{"formula": "monoclinic ZrO2", "sg": "P21/c", "case": "vacancy of Zr, net spin 1 μB at charge -3 and 0 μB at charge -4", "xc": "DFT (r2SCAN)", "remark": "one charge is never the lowest (negative U); from an extrapolated curve; such values missed their lab check", "Franck–Condon shift dFC in charge state -3, from the geometry of charge state -4 [eV]": 1.16, "Huang–Rhys factor S for relaxation in charge state -3 from the geometry of charge state -4": 30}
{"formula": "amorphous-phase InGaZnO₄", "case": "O atom (bonded to 2 In, 1 Ga and 1 Zn; 3.42 Å from the defect) at interstitial H (charge -1; as H on metal; nearest metals In at 1.8 Å, In at 1.9 Å, Ga at 3.1 Å, Ga at 3.2 Å and Zn at 3.4 Å)", "xc": "LAK on r²SCAN geometries", "remark": "such values missed their lab check; a learned potential made the glass; usually not the lowest form at this charge; includes a lasting rearrangement of the glass", "¹⁷O quadrupole coupling C_Q (eQV_zz/h) [MHz]": -3.01}
{"formula": "GaN", "case": "germanium substituting for gallium complexed with a vacant gallium site, charge 0, spin 1, about C1 symmetry, nucleus: Ga with 4 N at 1.92 to 1.95 Å, 1.92 Å from the atom with the most spin, the higher in isotropic coupling's size of 2 such", "xc": "PBEsol on HSE06 geometries", "e²qQ/h for ⁶⁹Ga [MHz]": 10.4, "Voronoi spin population of the atom [electrons]": 0.000}
{"formula": "gas-phase silylation reaction NbCl₅ + SiH₂Cl₂ → Nb(SiHCl₂)Cl₄ + HCl", "xc": "transition-state theory with Eckart tunneling on CCSD(T)//ωB97X-D3(BJ)", "remark": "not checked against measurements; its basis overbinds saddles with such heavy atoms, so the barrier is probably too low", "log₁₀[k∞(100 °C)/(cm³ molec⁻¹ s⁻¹)]": -32.9, "log₁₀[k∞(200 °C)/(cm³ molec⁻¹ s⁻¹)]": -29.0, "log₁₀[k∞(300 °C)/(cm³ molec⁻¹ s⁻¹)]": -26.5, "log₁₀[k∞(400 °C)/(cm³ molec⁻¹ s⁻¹)]": -24.7}
{"formula": "m-HfO₂", "case": "carbon substituting for oxygen, at the O site with 3 Hf neighbors (average distance 2.08 Å), spin moment 0 μB in the +6 charge state and 1 μB in the +5 charge state", "xc": "DD-r²SCAN", "remark": "it has rearranged away from the named sites; one charge is never the lowest (negative U); an unsure charge correction; such values missed their lab check", "vertical photoluminescence energy for electron capture at charge +6 [eV]": 1.72, "vertical electron photoionization energy of the defect in charge state +5 [eV]": 5.78}
{"formula": "Si", "sg": "No. 227", "case": "Ni_Si at a Lomer edge dislocation, Burgers vector 1/2⟨110⟩, line along ⟨110⟩, glide plane (001), core structure: 5/7 ring, one defect per 15.4 Å of line", "xc": "DFT (r2SCAN)", "remark": "this method missed its lab check; the crystal between the cell's cores is strongly sheared", "defect–dislocation interaction energy at EF = Eg/2 above the VBM, attraction counted as positive, charge 0 at the core and -1 in bulk [eV]": 1.13, "defect–dislocation binding energy for q = 0, positive for attraction [eV]": 1.10, "defect–dislocation binding energy for q = -1, positive for attraction [eV]": 1.07}
{"formula": "amorphous In-Ga-Zn oxide (In:Ga:Zn = 2:1:3)", "case": "O atom (bonded to 1 In, 1 Ga and 2 Zn at 1.92 to 2.23 Å), defect-free, quenched sample 1", "xc": "LAK on r²SCAN geometries", "remark": "such values missed their lab check; a learned potential made the glass; the sign means little, as η is near 1", "¹⁷O quadrupole coupling C_Q (eQV_zz/h) [MHz]": -1.80}
{"formula": "amorphous InGaZnO_x (In/Ga/Zn molar ratio 3/1/1)", "case": "Ga atom (bonded to 4 O; 3.40 Å from the defect) at an O vacancy (charge 0; the missing O was bonded to 3 In and 1 Ga; nearest metals In at 2.1 Å, In at 2.1 Å, Ga at 2.2 Å, In at 2.4 Å and In at 2.6 Å)", "xc": "HSE06 on r²SCAN geometries", "remark": "such values missed their lab check; a learned potential made the glass; it may ionize in a larger cell", "C_Q (e²qQ/h) of ⁷¹Ga [MHz]": 35.5}
{"formula": "gas-phase reaction CH3C(O)OH + Si(OCH3)(OSiH3)3 → Si(OH)(OSiH3)3 + CH3OC(CH3)O", "case": "second reactant: a molecular model of a methoxy group; surface modeled: silica", "xc": "ωB97M-V//ωB97X-D3(BJ)", "quantum tunnelling correction factor at 100 °C from the Eckart model for the highest transition state": 1.3, "quantum tunnelling correction factor at 200 °C from the Eckart model for the highest transition state": 1.2, "quantum tunnelling correction factor at 300 °C from the Eckart model for the highest transition state": 1.1, "quantum tunnelling correction factor at 400 °C from the Eckart model for the highest transition state": 1.1}
{"formula": "wurtzite Al0.67Sc0.33N with La on 16.7% of the cation sites", "case": "(0001) film at -2% biaxial strain, one quasi-random Al24Sc16La8N48 cell, lowest unconstrained path found for polarization reversal in 48 formula units", "xc": "DFT (PBEsol)", "remark": "not checked against measurements", "energy barrier to polarisation reversal, ΔEb [meV per formula unit]": 36.0}
{"formula": "aluminum- and silicon-doped Pca2_1 Hf₀.₅Zr₀.₅O₂ with the two dopants on 6.25% and 3.12% of the cation sites respectively and 1.56% of the O sites vacant for charge compensation", "case": "mechanically free, single SQS configuration Zr₁₅Hf₁₄Al₂SiO₆₃, uniform polarization flip, spacer layers turn polar and polar layers turn into spacers", "xc": "DFT (PBEsol)", "remark": "not checked against measurements; the polar phase is strongly distorted", "energy barrier to polarisation reversal, ΔEb [meV per formula unit]": 29.2, "ΔE(reversed − initial), same dopant site occupancy [meV per formula unit]": 19.4, "Ps = ΔP/2 along the c axis [μC/cm²]": 35.3}
{"formula": "Si-doped tetragonal Hf₀.₅Zr₀.₅O₂ (P42/nmc) with 6.25% of the cation sites substituted", "case": "on a (001) polar-phase template at +1% epitaxial strain, in its own energetically favored orientation, one Hf₁₅Zr₁₅Si₂O₆₄ quasirandom configuration", "xc": "r²SCAN+rVV10", "remark": "not checked against measurements; the tetragonal cell is distorted, and is tetragonal only on average", "pseudocubic lattice parameter, shortest axis [Å]": 5.016, "intermediate pseudocubic lattice parameter [Å]": 5.073, "longest cell edge in the pseudocubic setting [Å]": 5.347}
{"formula": "2nd TS for Ge-O cleavage with OH⁻(aq) as the etching species and the Ge(OH)₃-OGeH₃ cluster standing in for GeO₂", "case": "3 further explicit waters, etchant at 1 mol/L, associative path; at this point: Ge-O breaks", "xc": "B3LYP-D4/C-PCM", "Ge-O bond distance (bond to the leaving group) [Å]": 2.642, "abs(ν_imag) [cm^-1]": 87}
{"formula": "gas-phase reaction Ba(iPrCp)2 → Ba(iPrCp) + iPrCp", "xc": "a collision-limit estimate on CCSD(T)//PBE0-D3(BJ)", "remark": "not checked against measurements", "log10 of the upper limit to the high-pressure-limit rate constant (s⁻¹) at 200 °C": -20.0, "log10 of the upper limit to the high-pressure-limit rate constant (s⁻¹) at 300 °C": -12.8, "log10 of the upper limit to the high-pressure-limit rate constant (s⁻¹) at 400 °C": -7.7}
{"formula": "wurtzite Al0.75Sc0.25N with Hf on 2.08% of the cation sites and C on 2.08% of the anion sites", "case": "stress-free, one quasi-random Al35Sc12HfCN47 cell", "xc": "r²SCAN+rVV10", "density [g/cc]": 3.563, "effective polar phonon frequency perpendicular to the c axis [cm^-1]": 625, "effective IR-active phonon frequency for E ∥ c [cm^-1]": 501}
{"formula": "Mg_Ni substitutional defect in the first atomic layer of the Ni-terminated δ-Ni₂Si(100) surface", "case": "crystal axes b, a, c in order of increasing length", "xc": "r²SCAN+rVV10 on rescaled rev-vdW-DF2 geometries", "remark": "the same calculation in rev-vdW-DF2 missed its lab check on pure metals; the clean slab may be magnetic; run without spin, though it may be magnetic", "formation energy of substitutional Mg on the Ni site, referenced to solid Mg and ferromagnetic solid Ni [eV]": -0.53}
{"formula": "glassy phosphosilicate network of composition Si₃₂P₄O₇₄ with 0.125 P atoms per Si", "case": "reaction P-O + HCl → P-Cl + H-O of one molecule with one P-O bond, local environment of one typical 1.57 Å bond: 4 O around the attacked P, 1 P and 1 Si around the departing O, with a 134° bond angle at the latter", "xc": "PBE0-D3(BJ) on r²SCAN+rVV10 geometries", "remark": "barely checked against measurements; the glass is a bond-switching model; probably about 0.2 eV too low, to judge by coupled cluster on molecules", "relative TS energy ΔETS (w.r.t. the gas-phase reactant and guest-free glass) [eV]": 2.28, "activation barrier ΔE‡ referenced to the molecule's most stable precursor state at the bond [eV]": 2.69}
{"formula": "single W adatom on a free-standing pristine 1H-MoSe₂ monolayer", "case": "adatom at its adsorption site, supercell with 81 sheet atoms", "xc": "HSE06+rVV10 on r²SCAN+rVV10 geometries", "HOMO level, with the atom-side vacuum level as zero [eV]": -4.85, "E_LUMO − E_vac (atom side) [eV]": -3.96}
{"formula": "amorphous InGaZnO_x (In/Ga/Zn molar ratio 1/3/6)", "case": "O atom (bonded to 1 In, 1 Ga and 2 Zn; 2.88 Å from the defect) at interstitial H (charge +1; as a hydroxyl; nearest metals Zn at 2.5 Å, In at 2.5 Å, Zn at 2.8 Å, In at 2.8 Å and Zn at 2.8 Å)", "xc": "DFT (r2SCAN)", "remark": "such values missed their lab check; a learned potential made the glass", "¹⁷O quadrupole coupling C_Q (eQV_zz/h) [MHz]": -1.97, "quadrupole asymmetry parameter η": 0.34}
{"formula": "bare molybdenum(110)", "case": "reaction C3H9Si* + H2 → C3H10Si + H* at a full inhibitor layer of chlorotrimethylsilane (bound by SiMe3Cl → SiC3H9* + Cl*; 2.0 per nm²), in-plane cell area 1.54 nm²", "xc": "rev-vdW-DF2//r²SCAN+rVV10", "remark": "r2SCAN+rVV10 missed its lab check on layers' densities and losses; a barrierless path may exist; the products lie above the transition state; the saddle covers only an earlier part of the step", "activation barrier relative to the adsorbed state [eV]": 0.20, "ETS relative to the separated reactants [eV]": 0.12}
{"formula": "(Y,Ta)-codoped Hf₀.₅Zr₀.₅O₂ in the non-polar Pbcn phase, with Y on 6.25% and Ta on 6.25% of cation sites", "case": "fully relaxed, single Hf₁₄Zr₁₄Y₂Ta₂O₆₄ SQS", "xc": "r²SCAN+rVV10", "remark": "not checked against measurements", "energy difference from the polar Pca2_1 phase, E − E(Pca2_1) [meV per formula unit]": 79.7}
{"formula": "diamond-cubic Ge", "sg": "Fd-3m", "case": "Si on Ge's site next to Sn on Ge's site, at the measured lattice, charge 0, C3v symmetry, atom: the defect's Si, with 3 Ge and 1 Sn as neighbours", "xc": "DFT (r2SCAN)", "largest eigenvalue of the on-site force-constant matrix (all other atoms held fixed) [eV/Å²]": 12.8, "on-site force constant along the intermediate principal axis (all other atoms fixed) [eV/Å²]": 12.8, "self-force constant along the softest principal axis with the rest of the lattice frozen [eV/Å²]": 12.7}
{"formula": "Cu₂O(100) with 5.6 bridging OH per 100 Å² (model for the native oxide on copper)", "case": "reaction CoCp(CO)2 → C7H4CoO2* + H* (by C-H scission; CoCp(CO)2 = dicarbonyl(cyclopentadienyl)cobalt), supercell area 1.43 nm², p_gas = 10 Pa", "xc": "transition-state theory on HSE06-D3(BJ)//r²SCAN+rVV10", "remark": "r2SCAN+rVV10 missed its lab check on sticking probabilities; a by-product's leaving isn't counted; the product can fall back, so it assumes a further step that takes 1 s; with estimated vibrations", "log₁₀ of the net reaction rate per surface site (s⁻¹) at 150 °C, side reactions ignored": -6.6, "log₁₀ of the net reaction rate per surface site (s⁻¹) at 250 °C, side reactions ignored": -5.5, "log₁₀ of the net reaction rate per surface site (s⁻¹) at 350 °C, side reactions ignored": -5.8, "log₁₀ of the net reaction rate per surface site (s⁻¹) at 450 °C, side reactions ignored": -6.9}
{"formula": "Cu(111) surface carrying 27.3 adsorbed fluorine atoms per nm², with no termination before adsorption", "case": "removal of one surface atom as CuF(g), 0.66 nm² slab cell", "xc": "rev-vdW-DF2//r²SCAN+rVV10", "remark": "not checked against measurements; a rebuilt layer, which a real surface needn't reach; an upper bound; its electronic state is in doubt", "lowest-energy removal cost among the sites examined, any ligands taken off the surface [eV]": 3.19}
{"formula": "MeOH adsorbed on α-cristobalite SiO2(101) with 4.9 single silanols per nm²", "case": "coverage 0.61 per nm², intact", "xc": "r²SCAN+rVV10", "deformation energy of the surface [eV]": 0.25, "E_def(adsorbate) [eV]": 0.01, "E_int between the deformed adsorbate and surface [eV]": -1.08, "nonlocal vdW term of the adsorption energy [eV]": -0.11, "zero-point energy change upon adsorption (ΔZPE) [eV]": 0.07, "highest-frequency harmonic mode of the adsorbate [cm^-1]": 3486}
{"formula": "gas-phase reaction iPr-dad → CH3CH(CH3)NCHCHNH + CH3CHCH2", "case": "iPr-dad: 1,4-diisopropyl-1,4-diazabutadiene", "xc": "CCSD(T)//PBE0-D3(BJ)", "remark": "not checked against measurements", "ΔHr(T = 298 K) [kJ/mol]": 91.8}
{"formula": "AlEt3 adsorbed on bare rutile SnO2(110)", "case": "coverage 0.78 per nm², reacted: split into AlC2H5 (on O) and C4H10 (unbound), 2 Al-C bonds opened and 1 C-C bond formed", "xc": "RPBE-D3//r²SCAN+rVV10", "remark": "not checked against measurements; electrons probably enter the slab's conduction band, so it's sensitive to the cell and method; depends on the slab's thickness; counts from the monomer, though the vapour can be largely dimers; other products may be lower", "reactive adsorption energy E_ads vs. gas-phase adsorbate (more negative = stronger binding) [eV]": -4.54}
{"formula": "HfO₂-on-SiO₂ dielectric stack on the (001) surface of silicon", "case": "O atom (bonded to 2 Si at 1.65 to 1.66 Å with an angle of 141°; 2.1 Å from the defect's centre; 0.1 Å into the Si from the Si/SiO2 interface at the channel's upper face) at a Si dangling bond (backed by two Si and one O) with added F (charge 0; 0.2 Å into the Si from the Si/SiO2 interface at the channel's upper face) in a stack", "xc": "hybrid DFT (HSE06)", "remark": "one small model of the interface", "oxygen partial atomic charge (IAO scheme, ground state) [e]": -0.89}
{"formula": "the reactant complex of the gas-phase ligand exchange RhCl(PF3)2 + Al(CH3)3 → Rh(CH3)(PF3)2 + Al(CH3)2Cl", "case": "singlet", "xc": "ωB97X-D3(BJ)", "molar entropy at 298 K and 1 bar referenced to the isolated reactants [J/(mol K)]": -194.8, "internuclear distance R(Rh–Al) of the additional bond between the two reactant fragments [Å]": 2.40, "bond order (Mayer) of the additional Rh···Al bonding interaction between the reactants": 0.59, "Hirshfeld charge of the first reactant fragment [e]": 0.01}
{"formula": "CH₃CH(CH₃)NC(CH₃)NC(CH₃)CH₃* → CH₃CH(CH₃)NC(CH₃)NC(CH₂)CH₃* + H* on Al/Ni-terminated NiAl(110)", "xc": "r²SCAN+rVV10//rev-vdW-DF2", "remark": "not checked against measurements", "ΔE_rxn (species adsorbed separately) [eV]": -0.32}
{"formula": "amorphous-phase Ga₂O₃", "case": "O atom (bonded to 3 Ga; 3.22 Å from the defect) at an O vacancy holding one H (charge -1; as H on metal; the missing O was bonded to 3 Ga; nearest metals Ga at 1.6 Å, Ga at 1.9 Å, Ga at 2.4 Å, Ga at 3.2 Å and Ga at 3.5 Å)", "xc": "DFT (r2SCAN)", "remark": "not checked against measurements; a learned potential made the glass; metals trap two of the electrons, and in HSE06 such forms are almost never as stable as charge +1; without the cell's charged background, about 0.2 eV higher per unit of positive charge; with the core hole its sign may differ", "O 1s XPS binding energy shift (initial-state approximation) referenced to the mean of all O sites in the defect-free film [eV]": 0.12, "initial-state chemical shift of the O 1s XPS binding energy from the same atom's defect-free value [eV]": 0.06}
{"formula": "gas-phase reaction Cu(nacnac)(NH3) → Cu(nacnac) + NH3", "case": "nacnac: N,N'-dimethyl-2,4-pentanediiminato", "xc": "PBE0-D3(BJ)", "length of the Cu-N bond to the dissociating ligand before dissociation [Å]": 2.006, "total Mayer-Wiberg bond order to the leaving ligand": 0.28, "relaxed force constant of the bond that breaks [N/m]": 95, "net Bader charge on the leaving group in the reactant [e]": 0.10, "electronic dissociation energy to unrelaxed fragments [kJ/mol]": 100}